orthorhombic cadmium telluride (Pnma, No. 62) by r²SCAN with spin–orbit coupling => SOC-induced valence-band spin splitting 0.00 meV, k-linear spin-splitting coefficient of the valence band 0.00 eV Å, conduction band spin-splitting energy 0.00 meV, spin-splitting coefficient αCB 0.00 eV Å